Calculated properties

Ni1 Pd5 Te6 in No. 164, bismuth replacing tellurium (Bi$_{\mathrm{Te}}$) (site 2 of 3), x_Bi = 16.7% by WC -> near-Fermi-level density of states (DOS, window half-width ≈ 0.4 eV) 0.555 states/eV per atom
Ba1 Bi1 Pd2 Sb1 in No. 25, gold replacing palladium (Au$_{\mathrm{Pd}}$) (site 1 of 4), x_Au = 25% by r2SCAN meta-GGA -> near-Fermi-level density of states (DOS, window half-width ≈ 0.4 eV) 0.438 states/eV per atom
rock-salt titanium carbide in No. 225, neutral carbon self-interstitial (C$_{\mathrm{i}}$), 32-atom supercell by GGA-PBEsol -> near-Fermi-level density of states (DOS, window half-width ≈ 0.4 eV) 0.185 states/eV per atom
cubic Laves phase SrPd2 in Fd-3m by GGA-PBE -> near-Fermi-level density of states (DOS, window half-width ≈ 0.4 eV) 0.454 states/eV per atom